First-principles data

Formula	Symmetry	System	Method	Remark	Result
LaRhZn	Pnma	r2SCAN structure, axes b < a < c	LAK	-	⟨vF⟩ 3.80 ×10⁵ m/s
InGaZnO₄ quenched into the amorphous state at 3 K ps⁻¹	-	O atom (of a hydroxyl; neighbours Ga at 1.90 Å (which has 4 O), Ga at 2.03 Å (5 O); H at 0.978 Å; 0.98 Å from the defect) at interstitial H (charge +1; as a hydroxyl; nearest metals Ga at 2.3 Å, Ga at 2.4 Å, In at 2.6 Å, Ga at 3.0 Å and Ga at 3.0 Å), broadening width 1 eV, energies corrected to reproduce the experimental peak in ZnO	r²SCAN with a full core hole	such values missed their lab check; a learned potential made the glass	O K-edge absorption threshold (taken at a cross-section of 0.25 Mb) 533.84 eV; normalized first moment of the O K-edge XAS spectrum over 528–548 eV 539.66 eV; oxygen K-edge absorption peak energy (1st of 2 peaks) 535.8 eV; O K-edge absorption peak energy (2nd of 2 peaks) 539.5 eV
gaseous IrH2F2	-	name: difluorodihydridoiridium	ωB97M-V//ωB97X-D3(BJ)	-	spin degeneracy of the electronic ground state 2
AlN (wurtzite), Mg content 8.33% and Hf content 8.33% of cation sites	-	(0001) film, +1% biaxial strain, one Al₄₀Mg₄Hf₄N₄₈ SQS	DFT-r2SCAN	not checked against measurements	static k value perpendicular to the c-axis at fixed strain 8.50; ε∥(0) for E ∥ c at fixed strain 11.13
Nb in place of one Si atom 4.4 Å below the Si-terminated tetragonal MoSi2(112) surface	-	-	RPBE on rescaled rev-vdW-DF2 geometries	the same calculation in rev-vdW-DF2 missed its lab check on pure metals	E_f(Nb_Si) with respect to solid Nb and Si 1.54 eV
a shorted capacitor of polar (Pca21) Hf0.5Zr0.5O2 (111) between Ru(0001) electrodes	-	6 cation planes thick, ordered alloy, hcp Ru strained to fit the film, abrupt single-domain model, polarization counted from cubic fluorite, with Nb in place of all the outermost cations and 1/2 O added for each outermost cation at its top interface	PBEsol on r²SCAN+rVV10 geometries	not checked against measurements; such voltages were far off in lab checks, mostly with the wrong sign	(φn^top − φn^bottom)/e at zero displacement field -0.31 V
gas-phase ion-pair formation e⁻ + Si(vinyl)Cl → SiCl⁺ + C2H3⁻ + e⁻	-	-	B2GP-PLYP-D3(BJ)//ωB97X-D3(BJ)	not checked against measurements	0 K thermochemical threshold energy 10.26 eV
InAs	F4̄3m	slip by 1/2[11̄0] on the (110) plane	LDA on r²SCAN geometries	not checked against measurements	unstable SFE with out-of-plane relaxation only 1033 mJ/m²
5-fold site on the ScF₃(100) surface	-	reaction Sc* + 3 F* + SiBr4(g) → Sc vacancy + ScF2Br(g) + SiFBr3(g) at a top Sc atom (originally bonded to 5 F), 1.62 nm² surface cell	rev-vdW-DF2//r²SCAN+rVV10	r2SCAN+rVV10 missed its lab check on which materials etch; the vacancy's form may be peculiar to r2SCAN+rVV10	overall energy of reaction per atom etched 4.70 eV
diamond cubic Si	Fd-3m	vacancy of Si next to interstitial F, in its lowest form at each charge	DFT-HSE06	-	ΔE^f (q = 0, hydrostatic, ΔV/V0 = -1.5%) -59 meV; ΔE^f (q = 0, hydrostatic, ΔV/V0 = +1.5%) 38 meV; formation energy shift for q = 0 under -2% in-plane biaxial strain on (001), energetically preferred orientation -417 meV; formation energy shift for q = 0 under +2% in-plane biaxial strain on (001), energetically preferred orientation -91 meV; strain-induced shift in formation energy for the lowest-energy defect orientation, uniaxial stress along [110], -1% strain, q = 0 -199 meV; strain-induced shift in formation energy for the lowest-energy defect orientation, uniaxial stress along [110], +1% strain, q = 0 -40 meV
rutile TiO₂ supercell (8 formula units) containing 2 interstitial Li plus 2 Ga substituting for Ti	-	minimum-energy configuration among those examined, no residual stress, sp. gr. C2, rutile parent-cell axes (a ≤ b)	DFT-PBEsol	the same calculation in PBEsol on the r2SCAN+rVV10 structure missed its lab check; functionals give different forms of the rutile cell	aa component of the electronic dielectric tensor 5.06; ε^∞_bb 4.86; clamped-ion dielectric constant in the c direction 6.32
an interstitial O2 molecule in amorphous In-Zn oxide (In:Zn = 1:3)	-	mean over sites beside voids, Fermi level at the conduction band minimum, against O2 gas	DFT-r2SCAN	a learned potential made the glass; not checked against measurements, and a related check on crystals missed; without dispersion	defect formation energy, q = 0 1.11 eV; defect formation energy, q = -1 0.62 eV; defect formation energy, q = -2 0.54 eV